Calculated properties

Compound, Space group, System, Method, Remark, Formation energy [eV]
Ga₂In₃As₅, "Cm, #8", "V_Ga⁰ defect (site 2 of 2), 30-atom cell, from the pure elements", LDA, doubtful: it includes the strain energy of another functional's geometry, 3.68